Calculated properties

| Compound | Space group | System | Functional | Remark | Activation energy for Ir-vacancy-mediated diffusion at equilibrium under Ir-rich conditions, referenced to the most stable site [eV] | Equilibrium Ea for Ir-vacancy-assisted diffusion from the ground-state site, O-rich [eV] |
|---|---|---|---|---|---|---|
| iridium oxide | P4₂/mnm | Ca dissolved, rich limits from the elemental reference phases or the onset of spontaneous vacancy formation, neglecting secondary compound phases | PBEsol on r²SCAN geometries | the same calculation in r2SCAN missed its lab check; this route is in doubt | 7.47 | 4.81 |